Mo(C6H6)2 adsorbed on Mo(321) precovered with 1.2 C6H6 per nm², 1.67 nm² cell by optB88-vdW//rev-vdW-DF2 (remark: the same calculation in rev-vdW-DF2 missed its lab check on clean surfaces; an adsorbate's ring lies on the surface, and has nearly left its metal) -> adsorption energy (negative if bound) -4.12 eV, change in adsorption energy from the clean surface (positive if weaker) 0.92 eV
HCN adsorbed on Si-terminated Mo3Si(110) precovered with 17.7 Si per nm², 1.35 nm² cell by rev-vdW-DF2 (remark: this method missed its lab check on clean surfaces; the search may have missed a lower arrangement of the layer) -> adsorption energy (negative if bound) -1.46 eV, change in adsorption energy from the clean surface (positive if weaker) 0.09 eV
CH$_{3}$F adsorbate on the Al/Ru-terminated RuAl(110) facet by RPBE//rev-vdW-DF2 (remark: the same calculation in rev-vdW-DF2 missed its lab check) -> adsorption energy (negative if bound) 0.10 eV, formation energy (against CH4(g), HF(g) and H2(g)) 1.31 eV
SiHCl$_{3}$ on the Si-terminated (111) facet of TiSi$_{2}$ (C54 structure) after preadsorption of 1.7 C$_{6}$H$_{6}$ per nm², slab area 1.82 × 10⁻¹⁴ cm² per cell by rev-vdW-DF2 (remark: this method missed its lab check on clean surfaces; an adsorbed state may be short-lived) -> adsorption energy (negative if bound) -0.52 eV
BCl$_{3}$ on Si(100)-(2×1) with each dimer atom capped by a single Br, undissociated, 0.85 molecules/nm² by rev-vdW-DF2//r2SCAN+rVV10 (remark: not checked against measurements) -> adsorption energy (negative if bound) -0.25 eV
O$_{3}$ adsorbed on C$_{2}$H$_{5}$-precovered Ru(10$\bar{1}$5) with 5.9 C$_{2}$H$_{5}$ per nm², slab area 1.35 × 10⁻¹⁴ cm² per cell by optB88-vdW//rev-vdW-DF2 (remark: the same calculation in rev-vdW-DF2 missed its lab check on clean surfaces; includes a transfer of charge that depends on the cell, and is probably overstated; an adsorbed state may be short-lived; only a state on top of the layer, and a chemisorbed one may have been missed; it may split as it lands; the layer has a lower arrangement that the search missed; the search may have missed a lower arrangement of the layer) -> adsorption energy (negative if bound) -0.92 eV
Pt(MeCp)Me3 adsorbed on hydroxylated β-Ga2O3(010), with 5.8 terminal OH and 5.8 bridging OH per nm², undissociated, 0.73 molecules/nm² by r2SCAN+rVV10 (remark: not checked against measurements) -> adsorption energy (negative if bound) -0.95 eV
adsorbed HCN on Al-terminated Ni$_{2}$Al$_{3}$(10$\bar{1}$1) by optB88-vdW//rev-vdW-DF2 (remark: the same calculation in rev-vdW-DF2 missed its lab check) -> adsorption energy (negative if bound) -2.54 eV, formation energy (against CH4(g), NH3(g) and H2(g)) 0.56 eV
CH$_{3}$ on Si-terminated CoSi$_{2}$(111) with 9.9 Cl atoms per nm² preadsorbed, slab area 1.12 × 10⁻¹⁴ cm² per cell by rev-vdW-DF2 (remark: this method missed its lab check on clean surfaces; the surface itself rearranges; the layer rearranges into a higher form than its reference, and a lower one may exist; an adsorbed state may be short-lived; the layer has a lower arrangement that the search missed; may include a further rebuilding of the surface) -> adsorption energy (negative if bound) -1.49 eV, change in adsorption energy from the clean surface (positive if weaker) 0.86 eV
SiCl2F2 adsorbed on Si/Ti-terminated Ti5Si3(0001) by optB88-vdW//rev-vdW-DF2 (remark: the same calculation in rev-vdW-DF2 missed its lab check; the program warned about an electronic state) -> adsorption energy (negative if bound) -2.19 eV, formation energy (against HF(g), SiH4(g), HCl(g) and H2(g)) -6.47 eV
H2O adsorbed on Si-terminated IrSi(011) (axes b < a < c) precovered with 15.3 Si per nm², 1.57 nm² cell by rev-vdW-DF2 (remark: this method missed its lab check on clean surfaces; the surface itself rearranges; the layer is metastable) -> adsorption energy (negative if bound) -0.41 eV, change in adsorption energy from the clean surface (positive if weaker) 0.32 eV
SiMe3(NHSiMe3) adsorbed on bare β-Si3N4(0001), coverage 0.67 per nm², intact by HSE06-D3//r2SCAN+rVV10 (remark: not checked against measurements; the surface is metastable, as it has a lower form; at best metastable, as a reacted form is lower in r2SCAN+rVV10) -> adsorption energy (negative if bound) -2.41 eV
EtCpH adsorbed on Al-terminated NiAl(100), EtCpH: 1-ethylcyclopentadiene by rev-vdW-DF2 (remark: this method missed its lab check) -> adsorption energy (negative if bound) -2.72 eV, formation energy (against CH4(g) and H2(g)) 4.38 eV
CH3OH adsorbed on Ir(111) precovered with 9.7 O per nm², 1.03 nm² cell by r2SCAN+rVV10//rev-vdW-DF2 (remark: the same calculation in rev-vdW-DF2 missed its lab check on clean surfaces; the layer rearranges into a higher form than its reference, and a lower one may exist; the search may have missed a lower arrangement of the layer) -> adsorption energy (negative if bound) -0.86 eV, change in adsorption energy from the clean surface (positive if weaker) 0.04 eV
HI on Si-terminated NbSi$_{2}$(10$\bar{1}$2) with 7.8 F atoms per nm² preadsorbed, slab area 1.53 × 10⁻¹⁴ cm² per cell by RPBE//rev-vdW-DF2 (remark: the same calculation in rev-vdW-DF2 missed its lab check on clean surfaces; the surface itself rearranges; the layer rearranges into a lower form than its reference) -> adsorption energy (negative if bound) 0.14 eV, change in adsorption energy from the clean surface (positive if weaker) 0.05 eV
Rh(CH$_{2}$CHCH$_{2}$)(CO)$_{2}$ on Rh(211) with 11.2 preadsorbed H atoms per nm², slab area 1.07 × 10⁻¹⁴ cm² per cell by r2SCAN+rVV10//rev-vdW-DF2 (remark: the same calculation in rev-vdW-DF2 missed its lab check on clean surfaces; the slab's lower magnetic state isn't used) -> adsorption energy (negative if bound) -3.95 eV
PH3 adsorbed on bare GaSb(110), coverage 0.63 per nm², intact by ωB97M-V//r2SCAN+rVV10 (remark: the same calculation in r2SCAN+rVV10 missed its lab check) -> adsorption energy (negative if bound) -0.78 eV
Ni(CO)$_{4}$ on δ-Ni$_{2}$Si(100) in the b < a < c setting, Ni-terminated, precovered with I (4.8 nm⁻²), slab area 1.05 × 10⁻¹⁴ cm² per cell by r2SCAN+rVV10//rev-vdW-DF2 (remark: the same calculation in rev-vdW-DF2 missed its lab check on clean surfaces; the layer rearranges into a higher form than its reference, and a lower one may exist; it may split as it lands) -> adsorption energy (negative if bound) -2.41 eV
HCN adsorbed on the mixed aluminum/iridium-terminated (110) face of IrAl already carrying 15.6 aluminum adatoms per square nanometer, slab area 1.02 × 10⁻¹⁴ cm² per cell by optB88-vdW//rev-vdW-DF2 (remark: the same calculation in rev-vdW-DF2 missed its lab check on clean surfaces) -> adsorption energy (negative if bound) -1.82 eV, change in adsorption energy from the clean surface (positive if weaker) -0.74 eV
WF$_{6}$ on fluorinated wurtzite ZnO(0001) (5.6 bridging F/nm²), undissociated, 0.92 molecules/nm² by r2SCAN+rVV10 (remark: not checked against measurements; the slab has an unscreened polarization field; at best metastable, as a reacted form is lower in r2SCAN+rVV10; a bond of the surface opens) -> adsorption energy (negative if bound) -1.15 eV
NO adsorbed on bare In0.5Ga0.5As(110), coverage 0.69 per nm², intact by ωB97M-V//r2SCAN+rVV10 (remark: the same calculation in r2SCAN+rVV10 missed its lab check; the alloy is an ordered stand-in; a bond of the surface opens) -> adsorption energy (negative if bound) -0.22 eV
Sc(MeCp)3 adsorbed on Al/Sc-terminated Al3Sc(111) precovered with 2.0 (MeCp) per nm², slab area 2.03 × 10⁻¹⁴ cm² per cell by r2SCAN+rVV10//rev-vdW-DF2 (remark: the same calculation in rev-vdW-DF2 missed its lab check on clean surfaces; the surface itself rearranges) -> adsorption energy (negative if bound) -1.05 eV, change in adsorption energy from the clean surface (positive if weaker) 0.59 eV
BCl3 adsorbed on α-cristobalite SiO2(101) with 4.9 OCH3 per nm², coverage 0.61 per nm², intact by rev-vdW-DF2//r2SCAN+rVV10 (remark: not checked against measurements; distant slab atoms move, so it may depend on the cell's size; at best metastable, as a reacted form is lower in r2SCAN+rVV10) -> adsorption energy (negative if bound) -0.46 eV
SiMe3Cl adsorbed on AlN(0001), with OH on three in four of the top Al atoms and H2O on the rest, undissociated, 1.00 molecules/nm² by ωB97M-V//r2SCAN+rVV10 (remark: not checked against measurements; the slab has an unscreened polarization field; the surface is metastable, as it has a lower form) -> adsorption energy (negative if bound) -0.48 eV